DFT results

With r2SCAN+rVV10, we obtain for a Li_Al center in In3AlAs4 in P-43m (ordered phase of the alloy) (remark: this charge state isn't settled) a r_min(Li–As), charge state q = -1 of 2.44 Å and an off-center displacement of Li (charge state -1) of 0.05 Å.